Calculated properties

* Ca2MnGaS5 (space group Cmc21): HSE06 theoretical electronic band gap 0.7 eV
* FeCoRh₆ (space group P4/mmm, no. 123): r²SCAN volume magnetization μ0M 0.88 T, P(EF) -20 %
* SrLa₂F₈ (space group Cm, no. 8): r²SCAN (remark: elastically unstable) elastic stiffness constant C11 142 GPa, elastic stiffness constant C12 35.5 GPa, elastic stiffness constant C13 19.1 GPa, elastic stiffness constant C22 140 GPa, elastic stiffness constant C23 37.2 GPa, elastic stiffness constant C33 96.0 GPa
* Y₄Rh₂InGe₄ (space group C2/m, no. 12): r²SCAN volume-specific absorption cross-section σ_abs/V of a small sphere in H₂O (400–700 nm) 13 μm²/μm³, volume-specific absorption cross-section σ_abs/V of a small sphere in H₂O (700–1350 nm) 4.8 μm²/μm³